Simulation summary

compound  case  functional  remark  result
transition state of the gas-phase protolysis MoCp2Cl2 + HCOOH → Mo(HCOO)Cp2Cl + HCl  singlet PES  ωB97X-D3(BJ)  spin-contaminated  Mo-Cl distance (breaking bond) 3.76 Å; Mo-Cl Mayer bond order (breaking bond) 0.11; H-O distance (breaking bond) 1.02 Å; H-O Mayer bond order (breaking bond) 0.80; Mo-O distance (forming bond) 3.88 Å; Mo-O Mayer bond order (forming bond) 0.00
(-111)-oriented monoclinic ZrO2 after surface hydroxylation (4.5 × 10¹⁴ OH/cm² in bridging sites)  C atom (in C4H9S; bonded to 2 H and 2 C; one of 2 alike) of reacted BuSH (split into C4H9S (on Zr) and H (on O)), surface concentration Γ = 0.75 nm⁻²  PBEsol ΔSCF on r2SCAN+rVV10 geometries  not checked against measurements; other products may be lower  core-level C 1s binding-energy shift (relative to C bonded to 2 H and 2 C in gaseous BuSH, the lower in binding energy of 2 such) -1.55 eV